First-principles data

We ran r²SCAN on C$_{4}$SiTaZr$_{2}$ (space group P3m1, no. 156) (under an applied pressure of 4.5 GPa) (remark: without LO-TO splitting) and found that its highest zone-center phonon frequency is 815 cm⁻¹.